SnPbO₂ (space group #99), biaxial ε∥ = +3.6%, (001) plane; rev-vdW-DF2; out-of-plane strain normal to (001) -4.291 %
RbCdSb (space group P4/nmm), +2.4% biaxial strain in the (001) plane; r²SCAN; out-of-plane strain normal to (001) -2.014 %
TlAl2CAs (space group P4mm), +3% biaxial strain in the (001) plane; GGA-PBEsol; out-of-plane strain normal to (001) -3.322 %
Ru₄Nb₃Ti (space group #123), biaxial ε∥ = -2.4%, (001) plane; GGA-PBE; out-of-plane strain normal to (001) 5.080 %
α-lead difluoride, biaxial ε∥ = +3.6%, (001) plane; GGA-PBEsol; out-of-plane strain normal to (001) -3.015 %
Ni₂Fe₃ (space group #123), biaxial ε∥ = -1%, (001) plane; GGA-PBEsol; out-of-plane strain normal to (001) 0.882 %
ordered Cu₂Cd₀.₅Zn₀.₅SnS₄ (space group #111), biaxial ε∥ = -0.5%, (001) plane; GGA-PBEsol; out-of-plane strain normal to (001) 0.646 %
ordered ZnS₀.₈Te₀.₂ (space group #119), biaxial ε∥ = +1%, (001) plane; GGA-PBEsol; out-of-plane strain normal to (001) -1.210 %
ordered Hf₀.₈Zr₀.₂N (space group #139), biaxial ε∥ = +1%, (001) plane; r²SCAN; out-of-plane strain normal to (001) -0.491 %
γ-CuTi-type AgTi, biaxial ε∥ = -0.75%, (001) plane; GGA-PBE; out-of-plane strain normal to (001) 0.844 %
tetragonal bismuth iron oxide, biaxial ε∥ = -0.8%, (001) plane; rev-vdW-DF2; out-of-plane strain normal to (001) 1.014 %
Zn₂MgO₃ (space group #119), biaxial ε∥ = -1.2%, (001) plane; GGA-PBEsol; out-of-plane strain normal to (001) 1.847 %
Ti₂ZrBa₃O₉ (space group #99), biaxial ε∥ = +0.75%, (001) plane; GGA-PBEsol; out-of-plane strain normal to (001) -0.803 %
ordered Hf₀.₅Ti₀.₅O₂ (space group #119), biaxial ε∥ = +1%, (001) plane; GGA-PBEsol; out-of-plane strain normal to (001) -1.309 %
Sn₃CuO₄ (space group #99), biaxial ε∥ = -0.5%, (001) plane; rev-vdW-DF2; out-of-plane strain normal to (001) 0.581 %
WTiO4 (space group I-4m2), -2% biaxial strain in the (001) plane; GGA-PBE; out-of-plane strain normal to (001) 0.907 %
HfGeSi2O8 (space group I-4m2), +0.8% biaxial strain in the (001) plane; GGA-PBE; out-of-plane strain normal to (001) -0.566 %
Cd2HgTe3 (space group I-4m2), -1.6% biaxial strain in the (001) plane; GGA-PBEsol; out-of-plane strain normal to (001) 2.194 %
Zn₃SiO₅ (space group #129), biaxial ε∥ = -1%, (001) plane; GGA-PBE; out-of-plane strain normal to (001) 0.996 %
NiPdGe (space group #129), biaxial ε∥ = -1.5%, (001) plane; GGA-PBEsol; out-of-plane strain normal to (001) 1.409 %
Ni₂La₂Mg (space group #127), biaxial ε∥ = +1%, (001) plane; GGA-PBEsol; out-of-plane strain normal to (001) -1.160 %
Ni₃Pt₂Co₃ (space group #115), biaxial ε∥ = -1%, (001) plane; GGA-PBEsol; out-of-plane strain normal to (001) 1.154 %
ordered Cs₀.₅K₀.₅YCdN₂ (space group #121), biaxial ε∥ = -0.8%, (001) plane; GGA-PBEsol; out-of-plane strain normal to (001) 0.304 %
Al₂Ga₃InN₆ (space group #115), biaxial ε∥ = +3%, (001) plane; GGA-PBE; out-of-plane strain normal to (001) -3.467 %
ThCr2Si2-type barium iron arsenide, biaxial ε∥ = -1.5%, (001) plane; GGA-PBE (remark: doubtful); out-of-plane strain normal to (001) 2.000 %
CsBrF (space group #139), biaxial ε∥ = +0.75%, (001) plane; GGA-PBEsol; out-of-plane strain normal to (001) -0.335 %
TiWRu2 (space group P4/mmm), -4.5% biaxial strain in the (001) plane; r²SCAN; out-of-plane strain normal to (001) 5.813 %
PdLi₂H₄ (space group #139), biaxial ε∥ = -3%, (001) plane; GGA-PBE; out-of-plane strain normal to (001) 0.740 %
Gd₂SiMoO₈ (space group #82), biaxial ε∥ = -1.5%, (001) plane; GGA-PBEsol; out-of-plane strain normal to (001) 1.374 %
InSc₂N₃ (space group #139), biaxial ε∥ = -1%, (001) plane; GGA-PBE; out-of-plane strain normal to (001) 0.798 %
SnHfSrBaO₆ (space group #131), biaxial ε∥ = -3%, (001) plane; GGA-PBEsol; out-of-plane strain normal to (001) 1.740 %
Pd₂NdSi₂ (space group #139), biaxial ε∥ = +1.6%, (001) plane; GGA-PBEsol; out-of-plane strain normal to (001) -1.573 %